Computed values

Formula; Space group; System; Theory; Remark; Result
TaTiSi2; No. 166; (11-20) slab, 3.6 Å thick layer; r²SCAN; -; "mean distance to the nearest neighbour 2.440 Å; distance between the film's outermost nuclei 2.361 Å; shortest distance between two atoms 2.439 Å"
ScNbPt2Sn2; No. 31; (100) slab, 4.4 Å thick layer; PBEsol; -; surface energy 1.69 J/m2
tavorite FeSO4F; No. 15; Cl on the O site (site 1 of 2), 1 in every 16 substituted; LDA+U; not the ground state; "net spin moment of the cell 19 μB; largest spin moment on one atom 4.158 μB"
LaNi2SnP; No. 129; (100) slab, 10.6 Å thick layer; LDA; -; density of states within about 0.2 eV of the Fermi level 0.669 states/eV per atom
A15 trimolybdenum silicide; No. 223; Ti on the Si site, 1 in every 8 substituted; PET-OMat-S (machine-learned potential); -; substitution energy 0.98 eV
La3Ni2N3P2; No. 139; -; PBEsol; -; volume 15.1 Å³/atom
rock-salt thorium nitride; No. 225; (001) slab, 12.8 Å thick layer; HISS; -; computed band gap 0.00 eV
TaMo3ReS10; No. 8; 2D sheet, 1 ML; rVV10; -; energy of formation -0.85 eV/atom
Pd5S2; No. 15; -; PBEsol; without LO-TO splitting; top optical phonon 335 cm-1
Mn5FeGe3; No. 193; -; r²SCAN; -; "density of states within about 0.4 eV of the Fermi level 0.546 states/eV per atom; spin polarisation near the Fermi level -35.96 %; largest spin moment on one atom 3.539 μB"
CaZrIr4Si4; No. 123; Bi on the Si site (site 2 of 2), 1 in every 16 substituted; rev-vdW-DF2; -; density of states within about 0.4 eV of the Fermi level 0.318 states/eV per atom
CaZn3Al; No. 107; (100) slab, 4.2 Å thick layer; SOGGA; -; work function 3.47 eV
Sr3Pd2Ge4; No. 12; -; PBEsol; -; "density of states within about 0.2 eV of the Fermi level 0.444 states/eV per atom; shear modulus (Hill average) 28.50 GPa; Young's modulus (Hill average) 74.01 GPa; Poisson's ratio (Hill average) 0.298; longitudinal speed of sound in a polycrystal 4.101 km/s; transverse speed of sound in a polycrystal 2.199 km/s"
SnTeS4; -; neutral Sn vacancy in a sheet, 36-atom cell, from the pure elements; r2SCAN+SOC; -; defect formation energy 4.46 eV
PtTe2 (platinum ditelluride); No. 186; 2D sheet, thickness of 3 layers; rev-vdW-DF2; -; density of states within about 0.2 eV of the Fermi level 0.272 states/eV per atom
Zn2HgIn3P3S3; No. 8; -; PBEsol; -; mean electron mass 0.08 m_e